Crystal & Symmetry & Theory & Volume [Å³ per atom] \\
\hline
ZnTlAlO4 & R3m & PBE & 12.2 \\